Computed values

Task: estimate the DFT (PBEsol) result for Rb3RhClF5 [Cm, monoclinic] (remark: doubtful: the cell and its end members may not have kept one structure).
Answer: energy of mixing ΔE_mix (reference states: Rb3RhCl6 and Rb3RhF6, both in space group P-3m1) 4.928 meV/atom